When Rb3AgPb2F9 (P-3m1) is calculated with DFT-r2SCAN, the mean Bader atomic volume of rubidium is 28.7 Å3, the mean Bader atomic volume of silver is 16.2 Å3, the mean Bader atomic volume of lead is 19.6 Å3 and the mean Bader atomic volume of fluorine is 17.5 Å3.
We ran DFT-r2SCAN on Y2Ru3Al (P63/mmc) and found that its per-atom electron population of the occupied Y(4d) states is 2.1, its occupied Y 4d band center relative to the Fermi level is -2.12 eV, its per-atom electron population of the occupied Ru(4d) states is 7.3, its occupied Ru 4d band center relative to the Fermi level is -2.32 eV, its per-atom electron population of the occupied Al(3p) states is 2.1 and its occupied Al 3p band center relative to the Fermi level is -2.96 eV.
When BaMg4GeSi2 (P4/mmm) is calculated with DFT-r2SCAN (remark: metallic, and in good metals electrons carry most of the heat), the B/G is 1.16, the longitudinal sound velocity vL is 5.97 km s⁻¹, the transverse acoustic velocity is 3.78 km s⁻¹, the Debye-averaged speed of sound is 4.16 km s⁻¹, the Debye temperature is 436 K and the κph,min is 0.93 W m⁻¹ K⁻¹.
We ran DFT-r2SCAN on Sc3IrCu (Cmcm) and found that its modulus of elasticity in shear is 44.5 GPa, its E is 116 GPa, its ν is 0.30, its mass per unit volume is 6.94 g/cc, its bulk modulus B is 95.5 GPa and its AU is 0.29.
We ran DFT-r2SCAN on Ca4YIn5 (P4/mmm) and found that its ⟨q_Bader⟩(Ca) is 1.31 e, its ⟨q_Bader⟩(Y) is 1.43 e and its ⟨q_Bader⟩(In) is -1.33 e.
We ran DFT-r2SCAN on ordered W1.5Mo1.5B2 (Amm2) and found that its PDOS(EF) of tungsten 5d orbitals per eV per atom of W is 0.61, its PDOS(EF) of molybdenum 4d orbitals per eV per atom of Mo is 0.69 and its PDOS(EF) of boron 2p orbitals per eV per atom of B is 0.11.
When NpPd2Si2 (I4/mmm) is calculated with DFT-r2SCAN, the Np-site μ_spin magnitude (incl. SOC) is 3.54 μ_B.
We ran DFT-r2SCAN on LiPoO2Br (P21/m) and found that its per-atom electron population of the occupied Po(6p) states is 1.8, its band center ε_6p − E_VBM of occupied Po states is -3.93 eV, its per-atom electron population of the occupied O(2p) states is 5.0, its band center ε_2p − E_VBM of occupied O states is -2.21 eV, its per-atom electron population of the occupied Br(4p) states is 5.6 and its band center ε_4p − E_VBM of occupied Br states is -0.97 eV.
We ran r2SCAN shifted to the HSE06 gap on AgScSnS3 (Cmcm) and found that its a-axis refractive index at 589 nm is 4.20, its index of refraction along b at a wavelength of 589 nm is 4.49 and its refractive index nc at 589 nm is 3.54.
When TlTmGeCl6 (P312) is calculated with r2SCAN+rVV10, the splitting of the top two valence bands is 1.12 eV.
When Rb2AcSbTe4 (P2/m) is calculated with r2SCAN+rVV10, the per-atom electron population of the occupied Rb(4p) states is 6.0, the band center ε_4p − E_VBM of occupied Rb states is -10.89 eV, the per-atom electron population of the occupied Ac(6d) states is 1.9, the per-atom electron population of the occupied Ac(5f) states is 0.4, the band center ε_5f − E_VBM of occupied Ac states is -2.27 eV and the per-atom electron population of the occupied Sb(5s) states is 2.0.
When MgMnCl6 (C2) is calculated with r2SCAN+U+rVV10, the C44 is 4.3 GPa, the C55 is 6.0 GPa, the C66 is 17.5 GPa, the C15 is 0.2 GPa, the C25 is -0.7 GPa and the C35 is -0.6 GPa.
We ran DFT-r2SCAN on KBeUS4 (P21/m) and found that its E above hull is 61 meV atom⁻¹, its E_coh is 4.58 eV atom⁻¹, its mass per unit volume is 4.34 g/cc and its formation enthalpy with spin-orbit coupling is -1.464 eV atom⁻¹.
When Zr13Pt2 (P-1) is calculated with DFT-r2SCAN, the free-carrier plasma frequency is 2.22 eV, the Fermi velocity vF (rms) is 2.05 ×10⁵ m/s, the resistivity–mean free path product (ρλ) is 22.2 ×10⁻¹⁶ Ω m², the minimum plasma frequency is 2.04 eV, the max. plasma freq. is 2.41 eV and the product of resistivity and electron mean free path along the most favourable axis is 19.0 ×10⁻¹⁶ Ω m².
When Sc4SbP2 (Cmcm) is calculated with DFT-r2SCAN, the R(450 nm) is 42 %, the R(550 nm) is 41 %, the R(633 nm) is 37 % and the R(650 nm) is 36 %.
We ran DFT-r2SCAN on Sc3Pd (Pnma) and found that its absorptive part of the interband relative permittivity at 3 eV is 9.6 and its absorptive part of the interband relative permittivity at 5 eV is 6.8.
We ran r2SCAN+U on InGeMoO6 (P42nm) and found that its calculated minimum direct band gap is 2.00 eV.
When C3H7ClOSn (P21/c) is calculated with r2SCAN+rVV10, the per-atom electron population of the occupied C(2p) states is 3.0, the band center ε_2p − E_VBM of occupied C states is -4.80 eV, the per-atom electron population of the occupied O(2p) states is 4.8, the band center ε_2p − E_VBM of occupied O states is -3.93 eV, the per-atom electron population of the occupied Cl(3p) states is 5.5 and the band center ε_3p − E_VBM of occupied Cl states is -2.29 eV.
When Ba3Zn (Pnma) is calculated with DFT-r2SCAN, the minimum barium–zinc bond distance d_min is 3.42 angstrom.
We ran DFT-r2SCAN on Ni5AlSb (P4/mmm) and found that its per-atom electron population of the occupied Ni(3d) states is 8.9, its occupied Ni 3d band center relative to the Fermi level is -1.90 eV, its per-atom electron population of the occupied Al(3p) states is 2.5, its occupied Al 3p band center relative to the Fermi level is -4.18 eV, its per-atom electron population of the occupied Sb(5s) states is 1.6 and its occupied Sb 5s band center relative to the Fermi level is -10.41 eV.
We ran DFT-r2SCAN on CuRhVS4 (Imma) and found that its bulk modulus B0 is 110 GPa.
We ran r2SCAN+rVV10 on ordered Cs0.5K0.5CaAs (P4mm) and found that its DOS effective mass md* of the conduction band is 0.28 mₑ, its 300 K effective density of conduction-band states NC is 3.6e+18 cm⁻³, its energy separation to the next conduction band is 0.53 eV, its hole effective mass is 1.0 mₑ, its DOS effective mass m*_DOS (holes) is 1.2 mₑ and its effective density of states in the valence band at 300 K is 3.2e+19 cm⁻³.
We ran r2SCAN+rVV10 shifted to the HSE06 gap on CsSrNbS4 (P21/m) and found that its RI (λ = 589 nm, ⊥ ab plane) is 2.26, its index of refraction along b at a wavelength of 589 nm is 2.30 and its a-axis refractive index at 589 nm is 2.34.
When La6AgAl5 (Cmmm) is calculated with DFT-r2SCAN, the per-atom electron population of the occupied La(5d) states is 2.3, the occupied La 5d band center relative to the Fermi level is -1.78 eV, the per-atom electron population of the occupied La(4f) states is 0.1, the occupied La 4f band center relative to the Fermi level is -0.97 eV, the per-atom electron population of the occupied Ag(4d) states is 9.7 and the occupied Ag 4d band center relative to the Fermi level is -4.81 eV.